Computed values

When adsorbed CH₃CH₂C(O)CHCHCHCH on Ni(111) is calculated with rev-vdW-DF2, the nearest-neighbour C_ads–Ni_surf distance is 1.89 Å, the nearest-neighbour O_ads–Ni_surf distance is 1.96 Å, the length of the longest C-C bond within the adsorbed species is 1.52 Å and the d(C–O) in the adsorbate is 1.32 Å.

When the gas-phase reaction GaCl2(NiPr2) → GaCl2 + NiPr2 is calculated with PBE0-D3(BJ), the initial-state Ga-N bond length for the ligand that is lost is 1.790 Å, the cumulative Wiberg-Mayer bond order of the leaving ligand to the remaining fragment is 1.02, the relaxed force constant of the bond that breaks is 402 N/m, the net Bader charge on the leaving group in the reactant is -0.44 e and the electronic bond dissociation energy without fragment relaxation is 323 kJ mol⁻¹.

We ran LAK on r²SCAN geometries on an In atom (with a share of the trapped electrons; neighbours O at 2.01, 2.10 and 2.22 Å; nearest metal Ga at 2.49 Å; 2.19 Å from the defect) at an O vacancy (charge 0; the missing O was bonded to 1 In and 2 Ga; nearest metals Ga at 1.6 Å, Ga at 1.8 Å, In at 2.2 Å, Ga at 3.2 Å and Ga at 3.5 Å) in amorphous In-Ga oxide (In:Ga = 1:2) (remark: such values missed their lab check, which had only other elements; a learned potential made the glass) and found that its C_Q(¹¹⁵In) is -493 MHz and its ηQ is 0.30.

When N_{O} in sinoite (N₂OSi₂) (lowest formation energy configuration for each q) is calculated with DD-r²SCAN (remark: the supercell may bias an open shell's anisotropy; not checked against measurements), the biaxial strain coefficient of the formation energy, (001) plane, tensile strain positive, charge state q = 0 is -70 meV/% and the ∂E_form/∂ε for [100] uniaxial loading with free lateral relaxation, tensile strain positive, charge 0 is -35 meV/%.

When the gas-phase ligand-exchange reaction ZrCl₄ + Al(CH₃)₃ → Zr(CH₃)Cl₃ + Al(CH₃)₂Cl is calculated with collision-limit rate theory on ωB97M-V//ωB97X-D3(BJ) (remark: not checked against measurements; no saddle was found, and the real rate may be far lower; a second search found a slower path, over a saddle), the upper-bound log₁₀[k∞(100 °C)/(cm³ molec⁻¹ s⁻¹)] is -10.0, the upper-bound log₁₀[k∞(200 °C)/(cm³ molec⁻¹ s⁻¹)] is -9.8, the upper-bound log₁₀[k∞(300 °C)/(cm³ molec⁻¹ s⁻¹)] is -9.6 and the upper-bound log₁₀[k∞(400 °C)/(cm³ molec⁻¹ s⁻¹)] is -9.5.

We ran HSE06 on r²SCAN geometries on an O atom (bonded to 2 In and 2 Zn; 3.90 Å from the defect) at an O vacancy (charge 0; the missing O was bonded to 1 In, 1 Ga and 2 Zn; nearest metals In at 1.7 Å, Ga at 1.7 Å, Zn at 2.4 Å, Zn at 2.8 Å and In at 3.6 Å) in amorphous InGaZnO4 (remark: such values missed their lab check; a learned potential made the glass) and found that its nuclear quadrupole coupling constant C_Q of ¹⁷O is 2.81 MHz.

We ran ωB97X-D3(BJ) on gaseous As(OMe)3 (name: trimethoxyarsine) and found that its shortest As–O bond length (central atom to ligand) is 1.755 Å, its maximum centre-to-ligand As–O distance is 1.787 Å, its min ∠O-As-O is 94 degrees and its largest ∠O–As–O is 101 degrees.

We ran LAK on r²SCAN geometries on an In atom (neighbours O at 2.16, 2.24, 2.24, 2.24, 2.26 and 2.40 Å; H at 1.86 Å; nearest metal In at 3.06 Å; 1.86 Å from the defect) at interstitial H (charge -1; as H on metal; nearest metals In at 1.9 Å, In at 1.9 Å, Zn at 2.7 Å, In at 3.2 Å and In at 3.3 Å) in amorphous indium gallium zinc oxide with an atomic ratio of In:Ga:Zn = 3:2:1 (remark: such values missed their lab check, which had only other elements; a learned potential made the glass; usually not the lowest form at this charge) and found that its C_Q(¹¹⁵In) is -179 MHz and its ηQ is 0.43.

When wurtzite AlN with In on 8.33% of the cation sites, with the dopants confined to every second basal plane (stress-free, Al44In4N48 cell) is calculated with r²SCAN+rVV10, the c-axis longitudinal speed of sound under open-circuit conditions is 10.34 km/s.

When cyclo[CH₂CH₂CH₂CHCHCH]* → chd* + H* on Mo(110) (chd: 1,3-cyclohexadiene) is calculated with harmonic transition-state theory on optB88-vdW//rev-vdW-DF2 (remark: the same calculation in rev-vdW-DF2 missed its lab check on barriers), the log10(kf/s⁻¹) at 200 °C is 10.1, the log10(kf/s⁻¹) at 300 °C is 10.6, the log10(kf/s⁻¹) at 400 °C is 11.0 and the log10 kb (s⁻¹ per site, unit coverages) at 300 °C is 6.1.

We ran HSE06-D3(BJ) on r²SCAN+rVV10 geometries on one H atom on free-standing graphene with a six-atom hole (one ring) (landing-site geometry) and found that its total magnetic moment is 1 μ_B, its size of the largest atomic moment that opposes the main one (in its PAW sphere) is 0.57 μB and its size of the largest atomic moment (in its PAW sphere) is 0.58 μB.

When NF₃ bound to hydroxylated monoclinic HfO₂(1̄11), areal OH densities: terminal 2.3/nm², bridging 2.3/nm² (coverage 0.76 per nm², reacted: split into NF (on O) and 2 × F (on Hf), 2 F-N bonds opened) is calculated with r²SCAN+rVV10 (remark: not checked against measurements; other products may be lower), the reactive adsorption energy from the gas (negative if exothermic) is -4.36 eV.

When a Mo atom (bonded to 5 Cl, and to N of the surface) of intact adsorbed MoCl5 on clean TiN(100) (surface coverage 0.86 nm⁻²) is calculated with r²SCAN ΔSCF on r²SCAN+rVV10 geometries (remark: its lab check passed, but had no case like this; may be in another magnetic state; its calibration, in a metal, may not carry over; less sure for a transition metal in a compound), the Mo 3d5/2 core-level binding energy (CLBE, Fermi-level reference, aligned to one measured peak) is 228.22 eV.

When SiBr₃I on (110)-oriented tetragonal MoSi₂ with a mixed Mo/Si terminating layer is calculated with detailed balance with unit sticking on rev-vdW-DF2 (remark: this method missed its lab check on binding energies), the log10 k_des (s⁻¹) at 200 °C is -11.6, the log10 k_des (s⁻¹) at 300 °C is -6.7 and the log10 k_des (s⁻¹) at 400 °C is -3.3.

We ran LAK on Au₂Y₃ (P4/mbm) (r2SCAN lattice parameters and atomic positions) and found that its Sharvin conductance per unit area through the (001) plane is 0.327 ×10¹⁵ S/m², its Sharvin conductance per unit area through the (100) plane is 0.293 ×10¹⁵ S/m², its Sharvin conductance per unit area through the (110) plane is 0.280 ×10¹⁵ S/m², its Sharvin conductance per unit area through the (101) plane is 0.328 ×10¹⁵ S/m² and its Sharvin conductance per unit area through the (111) plane is 0.324 ×10¹⁵ S/m².

We ran ωB97X-D3(BJ) on gaseous AlMe2(OSiMe3)⁺ (doublet, cation of: dimethyl(trimethylsiloxo)aluminium) and found that its shortest Al–C bond length (central atom to ligand) is 1.930 Å, its maximum centre-to-ligand Al–C distance is 2.207 Å, its R_Al–O is 1.625 Å, its C–Al–C valence angle is 105 degrees, its smallest ∠(C–Al–O) is 108 degrees and its widest C–Al–O angle is 147 degrees.

When the reaction C2H2* → CHC* + H* on Ru(0001) is calculated with rev-vdW-DF2, the transition-state C–H bond length for the bond being broken is 1.59 Å, the imaginary frequency of the transition state (magnitude, rigid slab) is 917 cm^-1, the net adsorbate charge at the transition state from Bader analysis is -0.71 e and the zero-point vibrational energy correction to the forward reaction barrier is -0.14 eV.

We ran r²SCAN+rVV10 on AlCl3 adsorbed on fluorinated rutile TiO2(110), with 5.2 terminal F and 5.2 bridging F per nm² (coverage 0.87 per nm², intact) (remark: not checked against measurements; the gap nearly closes, so it's sensitive to the cell and method; depends on the slab's thickness; the surface is metastable, as it has a lower form) and found that its Ead referenced to 0.5 Al₂Cl₆ is -0.41 eV.

When an m-phase (P21/c) Hf₀.₅Zr₀.₅O₂(001) capacitor with Ru(0001) top and bottom electrodes shorted together (8 cation planes thick, ordered alloy, clamped to the polar phase's lattice, twofold axis a along the polar phase's long axis, hcp Ru strained to fit the film, abrupt single-domain model) is calculated with PBEsol on r²SCAN+rVV10 geometries (remark: not checked against measurements; the electrode is strained by up to 5.9%), the energy difference ΔE with respect to the equivalent polar-film capacitor is -36 meV per formula unit and the part of the energy relative to the polar capacitor that comes from the two interfaces and the field is 0.13 J/m².

When solid Al(C2H6Te)Cl3 (C2H6Te has SMILES C[Te]C) (molecular crystal, space group Pbcm, 4 formula units per primitive cell) is calculated with rev-vdW-DF2 (remark: this method missed its lab check on differences between like compounds), the vibrational zero-point energy of the vapour relative to the solid is -3.7 kJ mol⁻¹.

We ran ωB97M-V//ωB97X-D3(BJ) on gaseous SiCl3SiClSiCl3 (remark: not checked against measurements) and found that its electron affinity (adiabatic) is 3.58 eV.

We ran PBE0-D3(BJ) on the gas-phase reaction SnCl2(OiPr)2 → SnCl2(OiPr) + OiPr (remark: not checked against measurements) and found that its enthalpy of bond dissociation at 298 K is 290.5 kJ mol⁻¹ and its entropy of reaction at 298 K and 1 bar is 208 J/(mol K).

When Nb-doped 2H-WS₂ (P63/mmc, 12.5% of W sites substituted, 2.3×10²¹ cm⁻³) (bulk layered host at its undoped r2SCAN+rVV10 lattice constants, regularly spaced neutral dopants, without spin-orbit effects) is calculated with TASK on r²SCAN+rVV10 geometries (remark: not checked against measurements), the energy of the conduction valley at 0.25 of the way from K to H relative to the band edge (undoped host) is 0.022 eV.

When H₅La₂ (I4₁/amd) (r2SCAN lattice parameters and atomic positions) is calculated with LAK + Boltzmann transport with a constant relaxation time (remark: the same calculation in r2SCAN missed its lab check on Hall coefficients for a constant mean free path; the mean Hall coefficient's sign depends on the scattering that is assumed), the ordinary RH at 295 K (H ∥ a, low-field limit, negative if electron-like) is -0.981 ×10⁻¹⁰ m³/C, the 295 K low-field ordinary Hall coefficient (B along c, electrons negative, holes positive) is 19.0 ×10⁻¹⁰ m³/C and the direction-averaged ordinary low-field Hall coefficient RH at 295 K (negative for electrons) is 5.68 ×10⁻¹⁰ m³/C.